Simulation summary

Cu6CdFe2Sn3S12 [I-4], temperature: 300, mass of: Cd, mass: 65.4 / Boltzmann equation in r2SCAN, with Cd's mass set to 65.4 / mean phonon Γ/ω at 300 K (r2SCAN BTE, atomic mass of one species altered): 2.75 % / wave-like tunneling fraction of the lattice thermal conductivity at 300 K from the Boltzmann transport equation in r2SCAN with the mass of one element altered: 4.17 % / four-phonon contribution to the total scattering rate of heat-carrying phonons at 300 K with one element's mass modified (BTE, r2SCAN): 17.2 % / phonon mean free path at 50% cumulative lattice thermal conductivity at 300 K (BTE, r2SCAN, one element's mass changed): 137.3 nm
mercury zinc selenide (Hg₂ZnSe₃) [Cc], temperature: 300, mass of: Hg, mass: 65.4 / Boltzmann equation in r2SCAN, with Hg's mass set to 65.4 / mean phonon Γ/ω at 300 K (r2SCAN BTE, atomic mass of one species altered): 8.91 %
stannite HgCu₂GeTe₄ [I4̄2m], temperature: 300, mass of: Hg, mass: 65.0 / Boltzmann equation in r2SCAN, with Hg's mass set to 65 / mean phonon Γ/ω at 300 K (r2SCAN BTE, atomic mass of one species altered): 1.82 % / wave-like tunneling fraction of the lattice thermal conductivity at 300 K from the Boltzmann transport equation in r2SCAN with the mass of one element altered: 2.02 % / four-phonon contribution to the total scattering rate of heat-carrying phonons at 300 K with one element's mass modified (BTE, r2SCAN): 23.0 % / phonon mean free path at 50% cumulative lattice thermal conductivity at 300 K (BTE, r2SCAN, one element's mass changed): 90.5 nm
SnVO4 [I41md], temperature: 300, mass of: Sn, mass: 50.9 / Boltzmann equation in r2SCAN, with Sn's mass set to 50.9 / mean phonon Γ/ω at 300 K (r2SCAN BTE, atomic mass of one species altered): 8.17 %
SrZr₄As₆O₂₄ [R3̄], temperature: 300, mass of: Sr, mass: 9.0 / Boltzmann equation in r2SCAN, with Sr's mass set to 9 / mean phonon Γ/ω at 300 K (r2SCAN BTE, atomic mass of one species altered): 8.03 %
HgCu₂GeSe₂S₂ [C2], temperature: 300, mass of: Hg, mass: 112.4 / Boltzmann equation in r2SCAN, with Hg's mass set to 112.4 / mean phonon Γ/ω at 300 K (r2SCAN BTE, atomic mass of one species altered): 3.93 % / wave-like tunneling fraction of the lattice thermal conductivity at 300 K from the Boltzmann transport equation in r2SCAN with the mass of one element altered: 5.55 % / four-phonon contribution to the total scattering rate of heat-carrying phonons at 300 K with one element's mass modified (BTE, r2SCAN): 25.5 % / phonon mean free path at 50% cumulative lattice thermal conductivity at 300 K (BTE, r2SCAN, one element's mass changed): 69.9 nm
BiAsTe₃ [R3m], temperature: 300, mass of: As, mass: 121.8 / Boltzmann equation in r2SCAN+rVV10, with As's mass set to 121.8 (remark: relaxed again to a volume 9% larger than its try's) / mean phonon Γ/ω at 300 K (r2SCAN BTE, atomic mass of one species altered): 12.96 %
KAsO₃ [P1̄], temperature: 300, mass of: K, mass: 7.0 / Boltzmann equation in r2SCAN, with K's mass set to 7 / mean phonon Γ/ω at 300 K (r2SCAN BTE, atomic mass of one species altered): 8.62 %
CrTeBr [Pmmn], temperature: 300, mass of: Te, mass: 32.1 / Boltzmann equation in r2SCAN+rVV10, with Te's mass set to 32.1 / mean phonon Γ/ω at 300 K (r2SCAN BTE, atomic mass of one species altered): 0.84 % / wave-like tunneling fraction of the lattice thermal conductivity at 300 K from the Boltzmann transport equation in r2SCAN with the mass of one element altered: 0.66 % / four-phonon contribution to the total scattering rate of heat-carrying phonons at 300 K with one element's mass modified (BTE, r2SCAN): 12.3 % / phonon mean free path at 50% cumulative lattice thermal conductivity at 300 K (BTE, r2SCAN, one element's mass changed): 29.0 nm
SrGe4O9 [P321], temperature: 300, mass of: Sr, mass: 10.0 / Boltzmann equation in r2SCAN, with Sr's mass set to 10 / mean phonon Γ/ω at 300 K (r2SCAN BTE, atomic mass of one species altered): 2.19 % / wave-like tunneling fraction of the lattice thermal conductivity at 300 K from the Boltzmann transport equation in r2SCAN with the mass of one element altered: 28.85 % / four-phonon contribution to the total scattering rate of heat-carrying phonons at 300 K with one element's mass modified (BTE, r2SCAN): 16.9 % / phonon mean free path at 50% cumulative lattice thermal conductivity at 300 K (BTE, r2SCAN, one element's mass changed): 9.2 nm
zirconium gold sulfide (Zr₃AuS) [Cmcm], temperature: 300, mass of: S, mass: 1.0 / Boltzmann equation in r2SCAN, with S's mass set to 1 / mean phonon Γ/ω at 300 K (r2SCAN BTE, atomic mass of one species altered): 2.03 % / wave-like tunneling fraction of the lattice thermal conductivity at 300 K from the Boltzmann transport equation in r2SCAN with the mass of one element altered: 6.23 % / four-phonon contribution to the total scattering rate of heat-carrying phonons at 300 K with one element's mass modified (BTE, r2SCAN): 6.1 % / phonon mean free path at 50% cumulative lattice thermal conductivity at 300 K (BTE, r2SCAN, one element's mass changed): 17.6 nm
palladium indium oxide (Pd₂InO₄) [I4₁/a], temperature: 300, mass of: In, mass: 40.0 / Boltzmann equation in r2SCAN, with In's mass set to 40 / mean phonon Γ/ω at 300 K (r2SCAN BTE, atomic mass of one species altered): 1.26 % / wave-like tunneling fraction of the lattice thermal conductivity at 300 K from the Boltzmann transport equation in r2SCAN with the mass of one element altered: 4.22 % / four-phonon contribution to the total scattering rate of heat-carrying phonons at 300 K with one element's mass modified (BTE, r2SCAN): 9.7 % / phonon mean free path at 50% cumulative lattice thermal conductivity at 300 K (BTE, r2SCAN, one element's mass changed): 33.5 nm